Simulation summary

rock salt-type GaN:Li,P (12.5% Li, 12.5% P, relative to all cations), zero stress, one Ga36Li6P6N48 special quasirandom structure (SQS)
functional: r²SCAN+rVV10
N effective coordination number: 4.9
d_mean(N), bond length: 2.018 Å